Calculated properties

r²SCAN predicts that a neutral lattice vacancy (V$_\text{Hg}$) in beta-mercury (32-atom supercell) (remark: doubtful: it relaxed to a cell whose proportions differ from the given one's by over 8%) has a density of states within about 0.4 eV of the Fermi energy of 0.163 states/eV per atom.

PET-OMat-S (machine-learned potential) gives a neutral silicon monovacancy (V$_\text{Si}$) (5-fold site) in tetragonal GdAu$_{2}$Si$_{2}$ [P4/nmm, tetragonal] (relative to the pure elements, supercell of 30 atoms) a defect formation enthalpy ΔH$_{f}$ of 1.21 eV.

GGA-PBEsol gives Ag substituting for Ti in NiAs-type TiSe [P63/mmc] (1 in 18) a substitution energy E$_{sub}$ of 2.87 eV.

r²SCAN predicts that the cubic Ta$_{2}$Co$_{6}$B (111) surface [Fm$\bar{3}$m, cubic] (8.5 Å thick film) has a density of states within about 0.2 eV of the Fermi energy of 0.587 states/eV per atom, a spin polarisation of the electronic states near the Fermi level of -51.85 % and a largest atomic spin magnetic moment of 0.988 Bohr magnetons.

GGA-PBEsol predicts that orthorhombic BaMg$_{2}$Ga$_{6}$ [Immm, orthorhombic] has an elastic-constant Debye temperature T$_{D}$ of 282.9 K.

GAM gives a manganese-for-tantalum substitution (Mn$_\text{Ta}$) (14-fold site) in trigonal Ta$_{3}$W$_{2}$Mo$_{4}$ [P$\bar{3}$m1, trigonal] (on 1 of 12 sublattice sites) a density of states within about 0.4 eV of the Fermi energy of 0.484 states/eV per atom.

GGA-PBEsol predicts that the monoclinic LaAgCu (001) surface [C2/m, monoclinic] (11.5 Å thick film) has a surface energy of 1.03 J m-2.

optB88-vdW gives a lanthanum-for-calcium substitution (La$_\text{Ca}$) in rhombohedral CaTaAs$_{2}$ [R$\bar{3}$m, rhombohedral] (on 1 of 7 sublattice sites) a substitution energy E$_{sub}$ of -0.17 eV.

WC predicts that tetragonal BaAg$_{2}$SiSe$_{4}$ [I$\bar{4}$2m, tetragonal] (remark: doubtful: it includes the strain energy of another functional's geometry) has a formation enthalpy of -0.76 eV/atom.

HSEsol gives the (110) surface of Hf2MoRu [P4/mmm] (4.6 Å film) (remark: doubtful: it includes the strain energy of another functional's geometry) a surface energy of 2.40 J m-2.

In the lab, undoped Ta2O5 (phase not stated) shows a band gap of 4.0 eV. PBEsol+U predicts that a cerium-for-tantalum substitution (Ce$_\text{Ta}$) in orthorhombic tantalum pentoxide [Pmmn, orthorhombic] (doped with 25% cerium) (remark: doubtful: the moment doesn't fit the electron count, so bands are partly filled on this k-mesh) has a calculated maximum gap around the Fermi energy of 2.148 eV and a calculated highest occupied to lowest unoccupied eigenvalue gap of 0.000 eV.

r²SCAN predicts that the (110) surface of V2RhPd2 [I4/mmm] (7.6 Å film) has a density of states within about 0.2 eV of the Fermi energy of 1.059 states/eV per atom.

r²SCAN predicts that tetragonal TiNb$_{3}$ [P4/mmm, tetragonal] has a density of states within about 0.4 eV of the Fermi energy of 1.505 states/eV per atom.

r2SCAN+rVV10 gives the (11-20) surface of Y2Ni2Se [R-3m] (7.8 Å film) a net magnetization of 0.00 Bohr magnetons per atom.

GGA-PBEsol gives a neutral In-on-Ga antisite in In2GaAlAs4 [P3m1] (32-atom cell, from the pure elements) (remark: doubtful) a defect formation enthalpy ΔH$_{f}$ of 0.15 eV.

rev-vdW-DF2 predicts that the (11-20) surface of TiAuAl [P-6m2] (4.3 Å film) (remark: doubtful) has a density of states within about 0.2 eV of the Fermi energy of 1.404 states/eV per atom.

HSE06 predicts that a neutral hafnium monovacancy (V$_\text{Hf}$) (site 2 of 2) in trigonal Hf$_{2}$ZrSiC$_{4}$ [P3m1, trigonal] (32-atom supercell) has a calculated maximum gap around the Fermi energy of 0.728 eV and a calculated highest occupied to lowest unoccupied eigenvalue gap of 0.362 eV.

HSE06 predicts that Sn substituting for Al in Ti2Cu3Al [P63/mmc] (1 in 6) has a density of states within about 0.4 eV of the Fermi energy of 0.391 states/eV per atom, a spin polarisation of the electronic states near the Fermi level of -3.22 %, a M$_{tot}$ per cell of 20.92 Bohr magnetons and a largest atomic spin magnetic moment of 1.394 Bohr magnetons.

SevenNet-0 (machine-learned potential) predicts that Hg substituting for Tl (site 1 of 2) in CsRbTl2I4 [P2/m] (1 in 8) has a substitution energy E$_{sub}$ of 1.26 eV.

evGW0@r2SCAN gives orthorhombic Ba2SiO4 [Pnma] a calculated maximum gap around the Fermi energy of 7.101 eV and a calculated highest occupied to lowest unoccupied eigenvalue gap of 7.101 eV.

HSE06 predicts that Ag2TlAsS4 [I222] (remark: doubtful) has a formation enthalpy of -0.24 eV/atom.

r2SCAN+D3(BJ) gives a 2D slab of monoclinic PdSnSe$_{4}$ [C2/m, monoclinic] (4 ML) a cleavage energy E$_{cl}$ of 0.45 J m-2.

vdW-DF3-opt1 gives tetragonal Hf$_{2}$Zr$_{2}$TiN$_{5}$ [I4mm, tetragonal] (remark: doubtful: it includes the strain energy of another functional's geometry) a formation enthalpy of -2.01 eV/atom.

r²SCAN gives monoclinic AlB$_{2}$SbAs$_{2}$ [Cm, monoclinic] (remark: doubtful: it relaxed to a cell whose proportions differ from the given one's by over 8%) a bulk modulus B$_{0}$ of 94 GPa.